Calculated properties

[DFT (PBEsol)] amorphous Si3N4 with 4.3 NH2 and 4.3 NH per nm², band of the rock of CH3 bonded to N (mixed with the antisymmetric deformation of CH3 bonded to N; the highest in wavenumber of 4 such; 2 modes per cell) at the reacting site after the step N-H* + Hf(NMe2)4 → N-Hf(NMe2)3* + HNMe2, 1.2 nm² cell (remark: such values missed their lab check in r2SCAN+rVV10; one small patch, and a learned potential made the glass; the product may have lower forms): harmonic band position averaged over modes with intensities as weights = 1227 cm^-1
[DFT (PBEsol)] clean Cu(100) surface, band of the symmetric Si-C stretch of CH3 bonded to Si (one mode per cell) at the reacting site after the step SiMe3(NMe2) → SiMe3* + NMe2*, 1.0 nm² surface cell (remark: such values missed their lab check in r2SCAN+rVV10; the product may have lower forms): ω_harm = 593 cm^-1
[r2SCAN+rVV10] clean Mo(110) surface, band of the Mo-F stretch of F bonded to Mo and W (4 modes per cell) at the reacting site after the step WF6 → WF5* + F*, 1.1 nm² surface cell (remark: such values missed their lab check in r2SCAN+rVV10; the product may have lower forms): harmonic band position averaged over modes with intensities as weights = 357 cm^-1
[PBEsol at r2SCAN's lattice] 4H-SiC (P63mc), Be on Si's site, 4H polytype, charge -2, C3v symmetry, local vibrational mode: the 2nd highest of 3, mostly of atoms other than the defect's Be, in a phonon gap (remark: its lab check passed, but had no case like this): harmonic vibrational wavenumber = 660 cm^-1
[r2SCAN+rVV10] α-cristobalite SiO2(101) surface with 4.9 single silanol groups per nm², band of the O-H stretch of OH bonded to Hf (the highest in wavenumber of 3 such; one mode per cell) at the reacting site before the step Hf-O-H* + Hf(NMe2)4 → Hf-O-Hf(NMe2)3* + HNMe2 (earlier: HfCl4 binds at O-H and loses Cl as HCl, then H2O replaces the grafted group's Cl with OH, releasing HCl (three times)), 1.6 nm² surface cell (remark: such values missed their lab check in r2SCAN+rVV10): ω_harm = 3928 cm^-1, Morse-estimated fundamental ν01 = 3743 cm^-1, harmonic frequency with H replaced by D = 2864 cm^-1
[r2SCAN+rVV10] (2×2)-O/Ir(111), 0.25 ML in fcc hollow sites, band of the antisymmetric C-H stretch of CH2 bonded to C and Ir (one mode per cell) at the reacting site after the step Pt(MeCp)Me3 → C9H15Pt* + H* (Pt(MeCp)Me3 dissociates at a C-H bond of the ring's methyl), 1.0 nm² surface cell (remark: such values missed their lab check in r2SCAN+rVV10; the product may have lower forms): ω_harm = 3102 cm^-1, Morse-estimated fundamental ν01 = 2968 cm^-1, harmonic frequency with H replaced by D = 2302 cm^-1
[HSE06 at r2SCAN's lattice] zinc-blende SiGe (F-43m), Sn on Ge's site next to interstitial F, an ordered alloy, charge +1, C1 but nearly Cs symmetry, local vibrational mode: the 3rd highest of 5 found about its light atoms, mostly of atoms other than the defect's F (remark: the defect has a further local mode, which wasn't calculated): harmonic vibrational frequency (64-site supercell, single k-point) = 431 cm^-1
[r2SCAN+rVV10] clean AlAs(110), band of the skeletal bend at C bonded to As and three C (mixed with the rock of CH3 bonded to C; the lower in wavenumber of 2 such; 2 modes per cell) at the reacting site after the step AsH2C(CH3)3(g) → AsHC(CH3)3* + H* (at two bonded surface atoms (bare Al and bare As)), 1.4 nm² cell (remark: the product may have lower forms): harmonic band position averaged over modes with intensities as weights = 389 cm^-1, harmonic frequency with H replaced by D = 325 cm^-1
[PBEsol at r2SCAN's lattice] HfO2 (Pca21), Sc on Hf's site next to interstitial H, charge -2, C1 symmetry, local vibrational mode: the highest of 3: harmonic vibrational wavenumber = 1508 cm^-1
[RPBE at r2SCAN's lattice] ordered Hf0.5Zr0.5O2 (Pc, no. 7), Sr_Hf-Si_Hf associate, polar orthorhombic phase, Hf and Zr in alternate (001) planes, charge -2, C1 symmetry, local vibrational mode: the 3rd highest of 3, mainly a stretch of O-Si (remark: its lab check passed, but had no case like this; may lie within the host's longitudinal optical band): harmonic vibrational wavenumber = 794 cm^-1
[RPBE at r2SCAN's lattice] monoclinic ZrO2 (P21/c), Nb on Zr's site next to Si on Zr's site, charge +1, C1 symmetry, local vibrational mode: the highest of 2, mainly a stretch of O-Si (remark: its lab check passed, but had no case like this): harmonic vibrational wavenumber = 919 cm^-1
[DFT (r2SCAN)] wurtzite GaN (P6_3mc, no. 186), B_Ga-As_N associate, charge +1, Cs symmetry, local vibrational mode: the 3rd highest of 7, mostly of atoms other than the defect's B, in a phonon gap (remark: its lab check passed, but had no case like this): harmonic vibrational wavenumber = 511 cm^-1, harmonic vibrational frequency with one ¹⁴N atom 1.57 Å from the defect's B replaced by ¹⁵N = 501 cm^-1
[DFT (r2SCAN)] wurtzite AlN (P63mc), B on Al's site next to interstitial N, charge +2, Cs symmetry, local vibrational mode: the highest of 5, shared by the defect's N and B: harmonic vibrational wavenumber = 1342 cm^-1, harmonic LVM frequency for ¹⁰B instead of ¹¹B at the defect B site = 1367 cm^-1, localised-mode wavenumber in the harmonic approximation for ¹⁵N rather than ¹⁴N on the defect's N site = 1317 cm^-1
[rev-vdW-DF2] Ru(0001) + 1/4 ML O (hcp hollows, 2×2), band of the skeletal bend at CH bonded to two C and Pt (mixed with the skeletal bend at C bonded to three C and Pt; the lower in wavenumber of 2 such; one mode per cell) at the reacting site after the step Pt(MeCp)Me3 → Pt(MeCp)Me2* + Me*, 1.0 nm² surface cell (remark: such values missed their lab check in r2SCAN+rVV10; the product may have lower forms): ω_harm = 289 cm^-1
[HSE06 at r2SCAN's lattice] B4 ZnO, Al_Zn-Ag_Zn associate, charge +1, C1 symmetry, local vibrational mode: the 3rd highest of 8 (remark: its lab check passed, but had no case like this): harmonic vibrational wavenumber = 685 cm^-1
[DFT (PBEsol)] unpassivated Ge(100) reconstructed into asymmetric dimers with p(2×2) periodicity, band of the C-H stretch of CH3 bonded to N (the higher in wavenumber of 2 such; one mode per cell) at the reacting site after the step Hf(NEtMe)4 → Hf(NEtMe)3* + NEtMe*, 1.3 nm² surface cell (remark: another conformer than in r2SCAN+rVV10; the product may have lower forms): ω_harm = 2834 cm^-1
[r2SCAN+rVV10] hydroxylated α-Al2O3(0001) surface with 15.3 bridging OH groups per nm², band of the O-H stretch of OH bonded to two Al (one mode per cell) at the reacting site after the step O-H* + (O)2HfCl2* → (O)3HfCl* + HCl (earlier: HfCl4 binds at O-H and loses Cl as HCl, then the grafted group loses Cl as HCl to another O-H), 1.4 nm² surface cell (remark: such values missed their lab check in r2SCAN+rVV10; the product may have lower forms): ω_harm = 3827 cm^-1, Morse-estimated fundamental ν01 = 3641 cm^-1, harmonic frequency with H replaced by D = 2785 cm^-1
[rev-vdW-DF2] clean Al(111) surface, band of the bend of CH bonded to Al and two C (mixed with the bend of CH bonded to two C; one mode per cell) at the reacting site after the step RuCp2 → Ru(C5H5)* + C5H5*, 1.1 nm² surface cell (remark: such values missed their lab check in r2SCAN+rVV10; the product may have lower forms): ω_harm = 710 cm^-1
[PBEsol at r2SCAN's lattice] zincblende GaSb (F-43m, no. 216), H_i-v_Sb associate, charge 0, Cs symmetry, local vibrational mode: the 2nd highest of 3, a bend or wag of H across its bond to Ga: harmonic vibrational frequency (64-site supercell, single k-point) = 464 cm^-1
[r2SCAN+rVV10] H–Si(100)(2×1) with one Si–H bond per dimer atom, band of the symmetric N-C stretch of CH3 bonded to N (2 modes per cell) at the reacting site after the step Si-H* + HfCp(NMe2)3 → Si-Hf(C5H5)(NMe2)2* + HNMe2, 1.2 nm² surface cell (remark: the product may have lower forms): harmonic band position averaged over modes with intensities as weights = 956 cm^-1, harmonic frequency with H replaced by D = 829 cm^-1
[DFT (PBEsol)] amorphous InGaZnO4 with a surface OH density of 6.9 nm⁻², band of the bend of OH bonded to Ga (the lower in wavenumber of 2 such; one mode per cell) at the reacting site before the step O-H* + WF6 → O-WF5* + HF, 1.2 nm² surface cell (remark: such values missed their lab check in r2SCAN+rVV10; one small patch, and a learned potential made the glass): ω_harm = 813 cm^-1
[DFT (r2SCAN)] C-type Y2O3, H_i-H_i associate, charge 0, C1 symmetry, local vibrational mode: the highest of 6, mainly a stretch of O-H (remark: the structure may be metastable in r2SCAN): harmonic vibrational wavenumber = 3414 cm^-1, wavenumber ν̃ in the harmonic approximation for ²H on both H sites of the defect = 2486 cm^-1, ω_harm (¹⁶O→¹⁸O, one O at 0.98 Å from defect H) = 3403 cm^-1
[DFT (r2SCAN)] tungstenite (WS2) (P6_3/mmc, no. 194), v_W-N_S associate, 2H polytype, at the measured lattice, charge 0, Cs symmetry, local vibrational mode: the highest of 2: harmonic vibrational wavenumber = 675 cm^-1, localised-mode wavenumber in the harmonic approximation for ¹⁵N rather than ¹⁴N on the defect's N site = 657 cm^-1, harmonic LVM frequency with S-34 replacing one S-32 atom located 1.81 Å from the defect's N atom = 672 cm^-1